First-principles data

We ran DFT-PBEsol on the band of the antisymmetric C-H stretch of CH3 bonded to N (the higher in wavenumber of 2 such; one mode per cell) at the reacting site after the step O-HfCl3* + MeNH2 → O-HfCl2(NHMe)* + HCl (earlier: HfCl4 binds at O-H and loses Cl as HCl) on α-cristobalite SiO2(101) slab bearing 4.9 single silanols (≡Si-OH) per square nanometer of surface (1.6 nm² cell) (remark: such values missed their lab check in r2SCAN+rVV10; another conformer than in r2SCAN+rVV10; the product may have lower forms) and found that its harmonic wavenumber is 3043 cm-1.